rhombohedral LaIn$_{4}$AgS$_{8}$ in R3m / LDA (remark: doubtful: it includes the strain energy of another functional's geometry) / energy of mixing from La5AgS8 and In5AgS8 in the F-43m structure 45.49 meV/atom